1. InB$_5$N$_6$ (R32): PBE+D3(BJ) (remark: doubtful) hole mass (harmonic mean over directions) 0.752 m_e
2. Cu$_2$CdZnO$_4$ (Pm): SevenNet-l3i5 (machine-learned potential) formation energy -0.75 eV per atom
3. In3GaAs4 (P-43m): PBE (remark: doubtful; without LO-TO splitting) highest zone-center phonon 209 cm⁻¹
4. ordered Ge$_{0.75}$Si$_{0.25}$O$_2$ (P2/m), +1.6% (010) biaxial strain: PBE+D3(BJ) hole mass (harmonic mean over directions) 1.343 m_e
5. chalcopyrite ZnSnP2 (I-42d), +3% uniaxial strain along [001]: PBE0@PBE calculated band gap 2.14 eV; vs measured: unstrained ZnSnP2 (I-42d): band gap 1.66 eV
6. Si$_2$CGe (P3m1): GFN1-xTB (tight binding) (remark: without LO-TO splitting) highest zone-center phonon 650 cm⁻¹
7. ZrSi$_3$O$_8$ (P3m1), with the lattice vectors of TiSi$_3$O$_8$: HSE06 calculated smallest direct gap 6.127 eV
8. wurtzite InSb: r2SCAN (remark: doubtful: it includes the strain energy of another functional's geometry) formation energy -0.23 eV per atom; vs measured: InSb (cubic, F-43m): formation enthalpy -30.5 kJ/mol, or -0.158 eV/atom (298 K)
9. CuGaSiO4 (Cc, #9), (001)-plane biaxial strain: -1.5%: PBE lattice constant a 5.956 Å, lattice constant b 10.57 Å, lattice constant c 5.780 Å, density 4.619 g/cm³, mean distance to the nearest neighbour 1.709 Å, shortest distance from Ga to its first shell of neighbours 1.858 Å
10. AgNbO$_3$ (Pm$\bar{3}$m): LDA (remark: without LO-TO splitting) highest zone-center phonon 548 cm⁻¹
11. InGaTe2 (R3m): PBE+D3(BJ) lowest optical phonon at the zone centre (negative if imaginary) 38.24 cm⁻¹
12. Rb$_3$LiMnO$_4$ (C2/c): PBE+U formation energy -1.67 eV per atom